Calculated properties

Crystal & System & Theory & Remark & Result \\
\hline
α-cristobalite SiO2(101) with 4.9 single silanols per nm² & band of the bend of OH bonded to Hf and Zr (the higher in wavenumber of 2 such; one mode per cell) at the reacting site after the step Hf-O-H* + Zr(NMe2)4 → Hf-O-Zr(NMe2)3* + HNMe2 (earlier: HfCl4 binds at O-H and loses Cl as HCl, then H2O replaces the grafted group's Cl with OH, releasing HCl (three times)), 1.6 nm² cell & r2SCAN+rVV10 & such values missed their lab check in r2SCAN+rVV10; the product may have lower forms & ω$_{harm}$ 663 cm-1; harmonic wavenumber with deuterium substituted for hydrogen 483 cm-1 \\
a-InGaZnO$_4$ with 6.9 surface OH sites per nm² & band of the antisymmetric Si-Cl stretch of Cl bonded to Si (3 modes per cell) at the reacting site before the step O-Si(SiCl3)Cl2* + H2O → O-Si(SiCl3)Cl(OH)* + HCl (earlier: Si2Cl6 binds at O-H and loses Cl as HCl; SiCl3 = trichlorosilyl), supercell cross-section 1.2 nm² & rev-vdW-DF2 & such values missed their lab check in r2SCAN+rVV10; one small patch, and a learned potential made the glass & intensity-weighted centroid of the harmonic frequencies 549 cm-1 \\
β-Si$_3$N$_4$(0001) covered with NH$_2$ (6.0 nm⁻²) and NH (6.0 nm⁻²) & band of the N-H stretch of weakly hydrogen-bonded NH bonded to two Si (2 modes per cell) at the reacting site before the step N-H* + B2H6 → N-B2H5* + H2, supercell cross-section 1.5 nm² & r2SCAN+rVV10 & such values missed their lab check in r2SCAN+rVV10 & intensity-weighted centroid of the harmonic frequencies 3394 cm-1; harmonic wavenumber with deuterium substituted for hydrogen 2479 cm-1 \\
bare ruthenium (0001) substrate & band of the umbrella of CH3 bonded to N (2 modes per cell) at the reacting site before the step SiMe3* → SiMe2* + Me* (earlier: SiMe3(NMe2) dissociates at its bond to NMe2), supercell cross-section 1.0 nm² & rev-vdW-DF2 & such values missed their lab check in r2SCAN+rVV10 & intensity-weighted centroid of the harmonic frequencies 1406 cm-1 \\